formula  case  theory  remark  result
dissociation of adsorbed AlH(CH3) into adsorbed AlH and CH3 on the (101) surface of θ-CuAl2, Al/Cu-terminated  -  rev-vdW-DF2  this method puts whole depositions too far uphill  reaction energy for separately adsorbed reactants and products 0.24 eV
the reaction H2* + O* → OH* + H* on Si-terminated Mo5Si3(110)  -  rev-vdW-DF2  not checked against measurements  reaction energy for separately adsorbed reactants and products -0.30 eV
the reaction Al(N(CH3)2)(acac)* → Al(N(CH3)2)* + acac* on Al-terminated NiAl(100)  acac: acetylacetonate  rev-vdW-DF2  this method puts whole depositions too far uphill  reaction energy for separately adsorbed reactants and products -0.02 eV
reaction Rh(Cp)* → Rh* + (Cp)* on Rh(100)  -  r2SCAN+rVV10//rev-vdW-DF2  this method puts whole depositions too far uphill  reaction energy for separately adsorbed reactants and products -0.52 eV
reaction SiCH3* + H* → CH4* + Si* on Sc/Si-terminated ScSi(010) (axes c < a < b)  -  RPBE//rev-vdW-DF2  not checked against measurements  reaction energy for separately adsorbed reactants and products -0.58 eV
the reaction CH2C(O)O* → CHC(O)O* + H* on Ir(100)  -  rev-vdW-DF2  not checked against measurements  reaction energy for separately adsorbed reactants and products -0.22 eV
amorphous Si2N2O with NH2, OH and NH surface densities of 1.7, 3.4 and 3.4 nm⁻², respectively  etch step (*NH)2(*O)Si(OH) + HF(g) + HF(g) → (*NH)(*O)SiF(OH) + *NH2 + HF(g) (HF breaking the Si-N back bond, with a second HF as the proton's relay), attack on the 1.73 Å bond of the Si with pre-reaction bonds to O (1.62, 1.66 Å) and N (1.70, 1.73 Å), in a cell of 1.18 nm²  rev-vdW-DF2//r2SCAN+rVV10  not checked against measurements; its edge-sharing tetrahedra may be unusually reactive; one patch of a glass that a learned potential made; one site of one small amorphous model; the surface is metastable, as it has a lower form  ΣE(isolated products) − ΣE(isolated reactants) -1.06 eV; reaction energy ΔEr (free reactants to adsorbed products, desorption excluded) -1.56 eV; energy required to desorb the volatile reaction product 0.50 eV
otherwise H-covered diamond(111)  reaction PH2* → PH* + H* (decomposition of an adsorbed fragment; the group's H moves to a surface C atom that is two bonds from its site) at two neighbouring top atoms (C-PH2 and bare C), 0.88 nm² cell  rev-vdW-DF2//r2SCAN+rVV10  not checked against measurements  energy of reaction -0.81 eV
α-cristobalite SiO2(101) with 4.9 single silanols per nm²  etch step (*O)3Si(CF3) + HF(g) + H2O(g) → (*O)3SiF + CHF3(g) + H2O(g) (HF replacing CF3, with H2O as the proton's relay), 1.63 nm² cell  rev-vdW-DF2//r2SCAN+rVV10  not checked against measurements  ΣE(isolated products) − ΣE(isolated reactants) -1.69 eV
reaction Al(N(CH3)2)3* → Al(N(CH3)2)2* + N(CH3)2* on Al/Cu-terminated η2-CuAl(001) (axes b < c < a)  -  RPBE//rev-vdW-DF2  this method puts whole depositions too far uphill  reaction energy for separately adsorbed reactants and products -0.16 eV
clean amorphous Al2O3 surface  ligand transfer O* + MoF6 → O-MoF5* + F*, which hands F to a top Al atom (originally bonded to 3 O), A = 1.11 nm² per surface cell  HSE06-D3(BJ)//r2SCAN+rVV10  not checked against measurements; one patch of a glass that a learned potential made  reaction energy ΔEr from the isolated reactants to the product -2.58 eV
(100) surface of Si0.5Ge0.5 in the 2×1 reconstruction with one F at each end of every dimer  etch step (*Si)SiF3 + *Ge-F → *Si-*Ge + SiF4(g), where the two that stay were already bonded before the step (SiF4 leaving, with a neighbour's F; once the site has reacted with 2 F2), Si–F = 1.56/1.58/1.60 Å and Si–Si = 2.33 Å at the reacting Si before scission of its 2.33 Å bond, 1.22 nm² supercell  RPBE//r2SCAN+rVV10  not checked against measurements; may include the relief of strain in an etched pit; one random arrangement of the alloy  ΔEr with products still adsorbed -0.42 eV
clean tantalum (110) surface  reaction ZnEt* → Zn* + Et* (further dissociation; following ZnEt2 → ZnEt* + Et*; the grafted Zn is bonded to three Ta of the surface), lateral cell area of 1.23 nm²  RPBE//r2SCAN+rVV10  not checked against measurements  reaction energy (negative = exothermic) 0.34 eV; reaction energy to the product at the most stable site found -0.10 eV
surface dissociation step CH3CHCHC(CH3)O* + * → CH3CCHC(CH3)O* + H* on Co/Si-terminated CoSi2(110)  -  RPBE//rev-vdW-DF2  not checked against measurements  reaction energy for separately adsorbed reactants and products 0.23 eV
HCOOH* dissociation to CHOH* + O* on CO/Mo(110) with 10.7 CO species/nm²  lateral cell area: 1.12 nm²  r2SCAN+rVV10//rev-vdW-DF2  not checked against measurements  reaction energy for separately adsorbed reactants and products -0.70 eV
fluorinated (111) facet of bixbyite In2O3 carrying 3.4 F per square nanometre  ligand transfer F* + Al(CH3)3 → CH3* + AlF(CH3)2, which hands CH3 to a top In atom (originally bonded to 3 O and 3 F; already with 1 CH3 in place of as many F), A = 1.78 nm² per surface cell  RPBE//r2SCAN+rVV10  not checked against measurements; other bonds change too  energy change of reaction, separated reactants to products after desorption -0.16 eV; energy of the adsorbed products relative to the separated reactants, before desorption -1.32 eV; desorption energy of the gaseous reaction product 1.16 eV
NH3* + O* → NH2* + OH* step on the (100) surface of HfN with mixed Hf/N termination  -  r2SCAN+rVV10//rev-vdW-DF2  not checked against measurements  reaction energy for separately adsorbed reactants and products -0.71 eV
the reaction cyclo[C(CH)CCHCHCH]* → cyclo[CCCHCHCH]* + CH* on Si-terminated ZrSi2(021) (axes c < a < b)  -  optB88-vdW//rev-vdW-DF2  not checked against measurements  reaction energy for separately adsorbed reactants and products 0.13 eV
H-saturated 4H-SiC(000-1), where each top C atom holds one H  etch step (*Si)3CH + Br(g) → (*Si)3C• + HBr(g) (Br• taking H), A = 0.98 nm² per surface cell  rev-vdW-DF2//r2SCAN+rVV10  not checked against measurements; on the hexagonally stacked one of this polytype's two terraces; without the halogen atom's spin-orbit coupling  energy change of reaction, separated reactants to products after desorption 0.40 eV
ScF3(100) at its fivefold site  ligand transfer F* + AlCl(CH3)2 → CH3* + AlFCl(CH3), which hands CH3 to a top Sc atom (originally bonded to 5 F; already with 1 CH3 in place of as many F), 1.62 nm² cell  HSE06-D3(BJ)//r2SCAN+rVV10  not checked against measurements; other bonds change too  energy of the adsorbed products relative to the separated reactants, before desorption -0.47 eV
H transfer from HCOOH* to dmap*, giving Hdmap* and HCOO*, on Ni(111)  Hdmap: 1-dimethylamino-2-propanol, dmap: 1-dimethylamino-2-propoxide  optB88-vdW//rev-vdW-DF2  not checked against measurements  reaction energy for separately adsorbed reactants and products 0.08 eV
hydroxylated anatase TiO2(001) with 4.7 terminal OH/nm²  reaction O-H* + O-Ti(OH)3* → (O)2Ti(OH)2* + H2O (condensation; following O-H* + TiCl4 → O-TiCl3* + HCl and then O-TiCl3* + H2O → O-TiCl2(OH)* + HCl and then O-TiCl2(OH)* + H2O → O-TiCl(OH)2* + HCl and then O-TiCl(OH)2* + H2O → O-Ti(OH)3* + HCl; the grafted Ti is bonded to two O of the surface), lateral cell area of 1.28 nm²  RPBE//r2SCAN+rVV10  not checked against measurements  net reaction energy to the desorbed, separated products 1.45 eV; reaction energy to the separated products at the best site found -0.34 eV; energy of reaction to the adsorbed products (desorption not included) 0.40 eV; energy cost of desorbing the gaseous product from the surface 1.05 eV
otherwise Cl-covered Si(001)-2×1  reaction I* + H* → HI(g) (recombinative desorption) at the two atoms of one dimer (Si-I and Si-H), 2.36 nm² cell  r2SCAN+rVV10  not checked against measurements  E(separated products) − E(initial state) 3.11 eV; energy change to the adsorbed products, before desorption 2.37 eV; ΔE for desorption of the volatile product 0.74 eV
cyclo[CCCHCHCHCH]* → CCHCHCHCHC* on Pt(111)  -  optB88-vdW//rev-vdW-DF2  not checked against measurements  reaction energy for separately adsorbed reactants and products -0.06 eV
the reaction SiH3Cl* → SiH2Cl* + H* on Si-terminated NbSi2(10-12) precovered with 7.8 CH3 per nm²  1.53 nm² cell  RPBE//rev-vdW-DF2  not checked against measurements; the surface itself rearranges; the layer rearranges into a higher form than its reference, and a lower one may exist; may include a further rebuilding of the surface  reaction energy for separately adsorbed reactants and products -0.50 eV
monoclinic HfO2(-111) hydroxylated to 2.3 terminal OH/nm² and 2.3 bridging OH/nm²  reaction O-H* + SiH2(NHtBu)2 → O-SiH2(NHtBu)* + tBuNH2 (first ligand exchange), lateral cell size 1.31 nm²  HSE06-D3(BJ)//r2SCAN+rVV10  not checked against measurements  final-state energy with the by-product desorbed, referenced to the isolated reactants -0.60 eV; net energy change from isolated reactants to isolated products at the most favorable site examined -1.95 eV; energy of reaction with all products still adsorbed, relative to the isolated reactants -1.29 eV; ΔE for desorption of the volatile product 0.69 eV
amorphous silicon nitride with excess silicon and 13 at.% incorporated H (SiN:H, simulated as Si52N56H16)  reaction Si-H + H2 → Si-H + H2 of one molecule with one Si-H bond, one representative 1.48 Å bond, attacked Si coordinated by 1 H and 3 N, leaving H by 1 Si  r2SCAN+rVV10  this method missed its lab check on reaction energies; the glass is a bond-switching model; an exchange, so it measures only a rearrangement of the glass  reaction energy (relative to the gas-phase molecule and pristine glass, by-product in the gas phase, negative if exothermic) 0.00 eV
elementary step *Al(CH3)2 + *WCl6 → *Al(CH3)2Cl + *WCl5 on the W(110) surface  -  RPBE//rev-vdW-DF2  this method puts whole depositions too far uphill  reaction energy for separately adsorbed reactants and products -2.91 eV
elementary step AlH3I* → AlH3* + I* on D0₂₃-type ZrAl3(110) with Al termination  -  r2SCAN+rVV10//rev-vdW-DF2  this method puts whole depositions too far uphill  reaction energy for separately adsorbed reactants and products -0.36 eV
otherwise clean Ge(001)-2×1 in which one Ga atom replaces the first atom's dimer partner  reaction Cl* + H* → HCl(g) (recombinative desorption) at neighbouring atoms of two dimers in one row (Ge-Cl and Ge-H), lateral cell area of 2.56 nm²  rev-vdW-DF2//r2SCAN+rVV10  not checked against measurements  net reaction energy to the desorbed, separated products 1.49 eV; energy of reaction to the adsorbed products (desorption not included) 1.47 eV; energy cost of desorbing the gaseous product from the surface 0.02 eV
CHNH2* → CHNH* + H* on the Al-terminated Ni2Al3(10-11) surface  -  optB88-vdW//rev-vdW-DF2  not checked against measurements  reaction energy for separately adsorbed reactants and products -0.89 eV
a-SnO2  reaction Sn-O + NH3 → Sn-NH2 + H-O of one molecule with one Sn-O bond, for one 2.05 Å Sn–O bond chosen for its low-energy transition state, attacked Sn coordinated by 5 O, leaving O by 3 Sn, Sn–O–Sn angles 106° and 126° to that bond  rev-vdW-DF2 on r2SCAN+rVV10 geometries  the same calculation in r2SCAN+rVV10 missed its lab check on reaction energies; a learned potential made the glass; other bonds change too; the search is unsure in glasses with a metal; the attacked bond doesn't fully break  energy of the product minus that of the free molecule plus the empty glass 0.18 eV